Simulation summary

Compound & Symmetry & Case & Method & Remark & E_form [eV] \\
\hline
Ti2MoAl & P4/mmm, #123 & neutral vacant Mo site, 32-atom cell, chemical potentials of the pure elements & r²SCAN+SOC & - & 2.6 \\
Sr4SbBr5 & C2/m, #12 & neutral antisite Sb on the Br sublattice (site 2 of 3), 30-atom cell, chemical potentials of the pure elements & PBEsol+D3(BJ) & doubtful: it includes the strain energy of another functional's geometry & 4.5 \\